First-principles data

[DFT-LDA] W4Se3STe4 (Cm): calculated band-gap energy = 0.95 eV
[GGA-PBEsol] IrIn6 (P4/mmm), -3% biaxial strain in the (110) plane: calculated band-gap energy = 0.00 eV
[HISS+SOC] ZnRhPtTi (#119), with the lattice vectors of TiPtNiZn: calculated band-gap energy = 0.00 eV
[LDA (VWN)+SOC] ordered Sn₀.₂₅Si₀.₇₅ (#59): calculated band-gap energy = 0.20 eV
[HSE] ordered In₀.₅Sc₀.₅BN₂ (#121): calculated band-gap energy = 3.32 eV
[sX-LDA] GaScCO (#166): calculated band-gap energy = 1.09 eV
[PBE0] ZnHg₂PbTe₄ (#25): calculated band-gap energy = 1.35 eV
[DFT-LDA] Ag3Pd (I4/mmm), on the lattice of Ag3Cu: calculated band-gap energy = 0.00 eV